Simulation summary

r2SCAN+rVV10 predicts that a freestanding sheet of ordered Hf<sub>0.5</sub>Zr<sub>0.5</sub>Se<sub>2</sub> (space group C2/m) (layer count 1) has a theoretical band gap of 0.71 eV.
r²SCAN gives the B11 TiCu(101) surface (13.8 Å thick film) a work function of 4.39 eV.
r2SCAN+rVV10 predicts that the ordered Ga<sub>0.25</sub>Al<sub>0.75</sub>As<sub>0.25</sub>Sb<sub>0.75</sub>(11-20) surface (space group R3m) (4.3 Å thick film) has an electron affinity of 3.69 eV.
vdW-DF-cx predicts that a film with its surfaces parallel to the (100) planes of vanadium dioxide (thickness t ≈ 11 Å) has a theoretical band gap of 0.00 eV.